DFT results

an isolated pair of neutral F and Nb atoms, lowest electronic state found
functional: scalar-relativistic r²SCAN
highest occupied orbital energy (1.1 Å apart): -3.84 eV
highest occupied orbital energy (1.2 Å apart): -3.97 eV
highest occupied orbital energy (1.3 Å apart): -3.70 eV
highest occupied orbital energy (1.4 Å apart): -3.80 eV
highest occupied orbital energy (1.5 Å apart): -2.95 eV
highest occupied orbital energy (1.6 Å apart): -3.29 eV

the reaction Mo(OH)* + H* → Mo* + H2O* on Si-terminated Mo3Si(110)
functional: harmonic transition-state theory on rev-vdW-DF2
remark: this method missed its lab check on barriers; the saddle is only one stage's, and another may be higher; DFT didn't follow the whole path
log10 of the forward rate constant in s⁻¹ (200 °C, per site at unit coverages): -6.1
log10 of the forward rate constant in s⁻¹ (300 °C, per site at unit coverages): -2.8
log10 of the forward rate constant in s⁻¹ (400 °C, per site at unit coverages): -0.5
log10 of the backward rate constant in s⁻¹ (300 °C, per site at unit coverages): 5.8

amorphous phase of In-Ga-Zn-O with 1:1:2 cation stoichiometry, O atom (bonded to 2 In, 1 Ga and 1 Zn; to 2 In and 1 Ga without the defect; 3.56 Å from the defect) at an O vacancy (charge 0; the missing O was bonded to 1 In, 1 Ga and 2 Zn; nearest metals Zn at 1.6 Å, Zn at 1.7 Å, In at 2.1 Å, Ga at 2.9 Å and Ga at 3.7 Å)
functional: HSE06 on r²SCAN geometries
remark: such values missed their lab check; a learned potential made the glass; includes a lasting rearrangement of the glass
quadrupole coupling C_Q of ¹⁷O: 4.33 MHz

Ta2N in P-31m, Cu on N's site, the lowest of the inequivalent sites, rich limits set by the pure elements or spontaneous vacancies, ignoring other compounds
functional: RPBE on r²SCAN geometries
remark: not checked against measurements
solution energy (Ta-rich, Cu from bulk Cu): 3.27 eV
solution energy (N-rich, Cu from bulk Cu): 5.62 eV

gaseous Hf(O)H2⁺, doublet, rearranged, cation of: dihydridooxohafnium
functional: ωB97X-D3(BJ)
lowest Hirshfeld spin population on one H atom: 0.00
highest Hirshfeld spin population on one H atom: 0.01

bare amorphous Al2O3, tetrakis(dimethylamido)hafnium adsorbed on a full inhibitor layer of (dimethylamino)trimethylsilane (bound by SiMe3(NMe2) → SiC4H12N* + CH3*; 0.9 per nm²), 1.11 nm² cell
functional: rev-vdW-DF2//r²SCAN+rVV10
remark: not checked against measurements; one patch of a glass that a learned potential made
molecular adsorption energy (negative if bound): -0.97 eV

amorphous GaZnO_x (Ga/Zn = 1/2), Zn atom (neighbours O at 2.05, 2.06, 2.09 and 2.12 Å; H at 1.64 Å; nearest metal Ga at 2.81 Å; 1.64 Å from the defect) at interstitial H (charge -1; as H on metal; nearest metals Zn at 1.6 Å, Zn at 1.8 Å, Ga at 2.8 Å, Ga at 2.9 Å and Ga at 3.1 Å)
functional: r2SCAN
remark: such values missed their lab check; a learned potential made the glass; usually not the lowest form at this charge; the sign means little, as η is near 1
quadrupole coupling C_Q of ⁶⁷Zn: -22.0 MHz
field-gradient asymmetry η: 0.91

(0001)-oriented β-phase Si₃N₄ with surface densities of 6.0 F/nm² and 6.0 NH/nm², onto which 4.0 HF/nm² have then adsorbed, reaction HF(g) → HF(surface, split or whole), 1.50 nm^2 surface supercell
functional: RPBE//r²SCAN+rVV10
remark: not checked against measurements; a rebuilt layer, which a real surface needn't reach
mean reaction energy (from zero up to this coverage): -0.68 eV
mean reaction energy (from 2.7 per nm² up to this coverage): -0.80 eV

fluorinated silicate glass (SiOF) containing 7 at.% F (Si₃₆F₈O₆₈ cell), one Ne atom, guest stationary in the most stable position of one cell, its centre 3.03 Å from the nearest atom of the empty glass, nearest guest–host pair Ne–F at 3.03 Å
functional: r²SCAN+rVV10
remark: the glass is a bond-switching model
harmonic wavenumber of the guest with the glass held still (highest mode): 70 cm-1
harmonic wavenumber of the guest with the glass held still (2nd highest mode): 50 cm-1
harmonic wavenumber of the guest with the glass held still (3rd highest mode): 30 cm-1

the reaction SiIN(C(CH3)(NCH3))(CH3)* → Me-amd* + SiI* on Ru/Si-terminated CsCl-type RuSi(110), Me-amd: N,N'-dimethylacetamidinate
functional: rev-vdW-DF2
remark: the saddle has no imaginary mode on a rigid slab
N-Si distance in the transition state (breaking bond): 2.79 Å
net Bader charge on the adsorbate in the transition state: -0.32 e
zero-point correction to the forward barrier: -0.02 eV

Hf₀.₅Zr₀.₅O₂ in the tetragonal P42/nmc structure with Ta replacing 3.12% of the cations and N replacing 1.56% of the anions, zero stress, one Zr₁₆Hf₁₅TaO₆₃N special quasirandom structure (SQS)
functional: PBEsol
remark: the same calculation in r2SCAN+rVV10 missed its lab check
energy relative to the polar Pca21 phase: 51.0 meV per formula unit

bare RuAl (110) substrate, surface Ru atom (bonded to 6 Al and 4 Ru, and to 2 Br of the adsorbate; 0.3 Å above the adsorbate-free surface's top heavy atom) beside reacted SiBr4 (split into BrSi (on Ru), 2 × Br (on Al and Ru) and Br (on Ru)), adsorbed at a surface density of 1.00 × 10¹⁴ per cm²
functional: PBEsol ΔSCF on r²SCAN+rVV10 geometries
remark: its lab check passed, but had no case like this; other products may be lower
core-level Ru 3d5/2 binding-energy shift (relative to the substrate's own line): 0.25 eV